Computed values

Hg substituting for Au in CaAu2In [Fm-3m] (1 in 16) was studied in PET-OMAD-S (machine-learned potential), where its energy of substitution equals 0.2 eV.